DFT results

LaRuP (space group P63/mmc)
functional: WC
ΔH_f: -0.96 eV/atom